Calculated properties

RbCdF₃ in No. 221 / r2SCAN, of the electrons alone, at long wavelengths / double refraction: 0.000 / refraction index: 1.520
K2SiO3 in Cmcm / r2SCAN, of the electrons alone, at long wavelengths / double refraction: 0.020 / refraction index: 1.547; vs lab value: K2SiO3 (phase not stated): refractive index 1.528 (at 589 nm, greatest principal value, 298 K)
LiY₃SiSe₆S in No. 4 / r2SCAN, of the electrons alone, at long wavelengths / double refraction: 0.041 / refraction index: 2.720
NaLiZnCl₄ in No. 7 / r2SCAN, of the electrons alone, at long wavelengths / double refraction: 0.014 / refraction index: 1.562
YAgCdP₂ in No. 156 / r2SCAN, of the electrons alone, at long wavelengths / double refraction: 0.072 / refraction index: 3.700
K₄HgSb₂ in No. 166 / r2SCAN, of the electrons alone, at long wavelengths / double refraction: 0.555 / refraction index: 2.220
LuTiNbO6 in P3 / HSE06, of the electrons alone, at long wavelengths / double refraction: 0.274 / refraction index: 2.104
CsCuZrSe₃ in No. 63 / r2SCAN, of the electrons alone / double refraction: 1.036 / refraction index: 2.914